First-principles data

## monoclinic molybdenum dioxide (P2$_1$/c)
r2SCAN results
phonon cutoff energy: 93 meV

## TaW$_7$ (P4/mmm)
PBEsol + SOC results
phonon cutoff energy: 28 meV

## Ni2B (I4/mcm)
r2SCAN results
phonon cutoff energy: 70 meV

## SrBi$_3$ (Pm$\bar{3}$m)
r2SCAN results
phonon cutoff energy: 14 meV

## YAlC (Cmcm)
r2SCAN results
phonon cutoff energy: 80 meV

## Mg$_4$In$_2$N (I4$_1$/amd)
r2SCAN results
phonon cutoff energy: 65 meV

## NiAs-type rhodium monotelluride
PBEsol + SOC results
phonon cutoff energy: 29 meV

## Rh2P (Fm-3m)
r2SCAN results
phonon cutoff energy: 52 meV

## Pt$_5$AlP (P4/mmm)
r2SCAN results
phonon cutoff energy: 44 meV

## Ti$_5$Ge$_4$ (Pnma)
PBEsol results
phonon cutoff energy: 44 meV

## Mo3Sb7 (Im-3m)
r2SCAN results
phonon cutoff energy: 30 meV

## ScPd6Sb (P4/mmm)
PBEsol + SOC results
phonon cutoff energy: 28 meV

## Ba2CuAu (Pmc21)
r2SCAN results
phonon cutoff energy: 14 meV

## PrPt$_3$B (P4mm)
r2SCAN results
phonon cutoff energy: 72 meV

## ScAg2In (Fm-3m)
r2SCAN results
phonon cutoff energy: 26 meV

## MgRh$_4$Ga$_3$ (R$\bar{3}$m)
r2SCAN results
phonon cutoff energy: 42 meV

## Sc$_2$Ga$_2$Te (R$\bar{3}$m)
r2SCAN results
phonon cutoff energy: 34 meV

## Zr$_3$InN (Cmcm)
r2SCAN results
phonon cutoff energy: 64 meV

## monoclinic HfO2 (P21/c), electrons
PBEsol on HSE06 bands results
phonon cutoff energy: 98 meV

## Sc2SbSe (Pmmn)
r2SCAN results
phonon cutoff energy: 34 meV

## ScZrSnC (P6$_3$mc)
r2SCAN results
phonon cutoff energy: 70 meV

## ErCo2B2 (I4/mmm)
r2SCAN results
phonon cutoff energy: 79 meV

## hexagonal zirconium monophosphide (P6$_3$/mmc)
r2SCAN results
phonon cutoff energy: 49 meV

## TaRu$_3$ (P$\bar{6}$m2)
PBEsol + SOC results
phonon cutoff energy: 32 meV